crystal	space group	system	theory	remark	2-atom average of the N net atomic charge (Bader) at 3.1 Å from the defect center [e]	2-atom average of the N net atomic charge (Bader) at 3.4 Å from the defect center [e]	net Bader charge of one silicon atom located 3.4 Å from the centre of the defect [e]	net Bader charge of one nitrogen atom located 3.6 Å from the centre of the defect [e]	2-atom average of the Si net atomic charge (Bader) at 3.7 Å from the defect center [e]
β-Si3N4	P63/m	pair made of Mg on the Si site and a N-site vacancy, charge state -1, at the N site with 3 Si neighbors at 1.73 Å	r2SCAN	the vacancy's electrons may be shared out unevenly	-2.30	-2.31	3.08	-2.31	3.08